First-principles data

[DFT (r2SCAN)] Fe3Ni2 (space group Immm), (015) facet, Fe3Ni2 termination above Fe3Ni2: surface energy per unit area = 2.21 J/m²
[DFT (r2SCAN)] CaRu2GeC (space group Cmcm), (100) facet, CaRu2GeC termination above CaRu2GeC: surface energy per unit area = 1.66 J/m²
[DFT (r2SCAN)] Hf2ZrPtAu2Al3 (space group Amm2), (010) facet, Hf termination above Au: surface energy per unit area = 2.11 J/m²
[r2SCAN+U] Hf2MoO6 (space group P-1), (012) surface, ending in O over O and Hf2MoO2: surface energy per unit area = 1.22 J/m²